rhombohedral AgI3 [R-3m, no. 166] (at 3 GPa) was studied in r2SCAN, where its volume change equals -11.20 %. La2PdPtGe2N2 [P-4m2] (-1.6% uniaxial strain along [110]) was studied in r2SCAN, where its mean density of states in a window of roughly ±0.2 eV centred on EF equals 0.387 states/eV per atom, its total energy per atom referenced to zero strain equals 1.679 meV per atom and its uniaxial normal stress (compression negative) equals -2.077 GPa. Within optB88-vdW, monoclinic La2IrRu2Ni [C2/m, no. 12] is found to have a cell volume per atom of 18.5 Å³ per atom. Within r2SCAN, TaNbCo2 [P21/m] is found to have a computed bandgap energy of 0.00 eV. Within EAM (force field), TaMo3 [Immm] is found to have a cell volume per atom of 16.1 Å³ per atom. Within r2SCAN, orthorhombic dimanganese boride [Fddd, no. 70] is found to have an a of 4.101 Å, a b of 7.077 Å, a c lattice constant of 14.16 Å, a theoretical density of 7.799 g/cc, an average distance from each atom to its closest neighbor of 2.106 Å and a shortest bond length from Mn to its first coordination sphere of 2.132 Å. In experiments on it, the density is 7.19 g/cm³ (orthorhombic, FeCrB type, single crystal, X-ray diffraction). rhombohedral Mo3TaC2N2 [R-3m, no. 166] was studied in PBEsol, where its ΔHf equals -0.30 eV per atom. trigonal HgZn5S5Se [P3m1, no. 156] (-2.4% uniaxial strain along [0001], other dimensions held) was studied in M11, where its computed lowest direct band-gap energy E_dir equals 6.808 eV and its median energy of optical transitions equals 12.11 eV. Within HSE06, wolframite-type GaTaO4 [P2/c] (+3% biaxial strain in the (001) plane, other dimensions held) (remark: doubtful) is found to have a hole effective mass (harmonic mean over directions) of 1.805 mₑ. Within MGGAC, Sc2CoAl [P4/mmm] is found to have a mean density of states in a window of roughly ±0.2 eV centred on EF of 0.423 states/eV per atom, a Fermi-surface average of vF of 4.531 10⁵ m/s, a spin polarization P close to the Fermi level of 12.12 % and a maximum site-projected spin moment of 1.443 Bohr magnetons. Within r2SCAN, monoclinic MgAl2Nb6C3 [Cc, no. 9] is found to have a ΔHf of -0.54 eV per atom. rhombohedral Pd3SeS5 [R3, no. 146] was studied in WC, where its mean density of states in a window of roughly ±0.2 eV centred on EF equals 0.347 states/eV per atom.